Q: What does DFT-r2SCAN give for RhIr2Pt2 in C2/m?
A: The number of 4d electrons per rhodium atom in filled states is 8.2, the normalized first moment of the occupied Rh 4d projected density of states about EF is -3.08 eV, the number of 5d electrons per iridium atom in filled states is 7.8, the normalized first moment of the occupied Ir 5d projected density of states about EF is -3.61 eV, the number of 5d electrons per platinum atom in filled states is 8.8 and the normalized first moment of the occupied Pt 5d projected density of states about EF is -4.09 eV.